First-principles data

rev-vdW-DF2 gives the CH3C(C)NH adsorbate on Pt(111) a q_Bader(ads) of -0.11 e, a ΔΦ (after minus before adsorption) at one adsorbate per 1.29 nm² of -1.11 eV and a highest-frequency harmonic mode of the adsorbate of 3413 cm^-1. rev-vdW-DF2 predicts that SiH2Cl on silicon-terminated tetragonal WSi2(112) with a pre-existing CO coverage of 9.6 per nm² (lateral cell area: 1.24 nm²) (remark: the surface itself rearranges; the layer rearranges into a lower form than its reference; the layer has a lower arrangement that the search missed; the search may have missed a lower arrangement of the layer; may include a further rebuilding of the surface; the layer is metastable) has a q_Bader(ads) of 0.12 e, a Δφ on adsorption of 0.24 eV and a highest-frequency harmonic mode of the adsorbate of 2202 cm^-1.